Calculated properties

| compound | space group | case | method | result |
|---|---|---|---|---|
| Rb2NaP | P63/mmc | - | DFT-PBEsol | single-crystal elastic constant C33 19.09 GPa; single-crystal elastic constant C44 10.31 GPa; Voigt-Reuss-Hill Poisson ratio ν_VRH 0.251; longitudinal wave velocity of the polycrystalline aggregate 3.159 km/s; transverse sound velocity v_t of the polycrystalline aggregate 1.820 km/s; θ_D from the mean sound velocity 187.7 K |
| Y3RhSi3 | P-1 | neutral Y interstitial, 28-atom cell | DFT-r2SCAN | electronic DOS in a window of about ±0.4 eV centered on the Fermi energy 0.488 states/eV per atom |
| monoclinic Sb2SeTe2 | C2/m, #12 | freestanding sheet, 1-layer-thick film | rev-vdW-DF2 | formation energy per atom -0.09 eV/atom |
| tetragonal CuCr2Te4 | I41/amd, #141 | point defect Bi_Cu, 1-in-4 replacement | DFT-r2SCAN | electronic DOS in a window of about ±0.4 eV centered on the Fermi energy 0.288 states/eV per atom; spin polarization near E_F 30.51 %; net μ_spin per cell 22.72 μ_B; highest spin magnetic moment among all atomic sites 3.280 μ_B |